Formula, Symmetry, Case, Functional, Result
alpha-cristobalite GeO2, P41212, +0.5% [110] uniaxial strain, PBEsol, ⟨ε_⊥⟩ -0.117 %
Al8CuNi6Pt, Pmmm, -1% [001] uniaxial strain, LDA, longest center-to-vertex distance in the Ni coordination polyhedron 2.473 angstrom; ⟨ε_⊥⟩ 0.432 %
Cs3F9MnNi2, P63/mmc, -, PBE+U, maximum atom-resolved spin moment 4.670 μ_B
MgPb2Se2Te, P-3m1, +1.6% [0001] uniaxial strain, PBE, electron band mass 0.22 mₑ
AlIn3P4, P-43m, -, PBEsol, mean atomic volume 24 Å^3/atom
CrB-type BNi, -, +1.5% [001] uniaxial strain, PBEsol, longest center-to-vertex distance in the B coordination polyhedron 1.803 angstrom; ⟨ε_⊥⟩ -0.511 %
YLuAl6O12, P1, -, HSE03, calculated minimum direct energy gap 5.505 eV
fcc Ca, -, external pressure of 4 GPa, PBE, electronic DOS in a window of about ±0.2 eV centered on the Fermi energy 1.149 states/eV per atom; mean Fermi speed 3.109 10⁵ m/s
AlN2Sc, P3m1, -, PBEsol, mean atomic volume 12 Å^3/atom
Bi2Sn2Te5, R3m, at the lattice parameters of Ge2Bi2Te5, rev-vdW-DF2, mean NN distance 3.031 angstrom; average Sn-site bond length (3 nearest neighbors) 2.969 angstrom
N6Nb5Zr, C2/m, -, PBEsol, electronic DOS in a window of about ±0.4 eV centered on the Fermi energy 0.449 states/eV per atom
I2KNa, R-3m, -3% (0001) biaxial strain, GW (G0W0 from PBE), calculated minimum direct energy gap 5.889 eV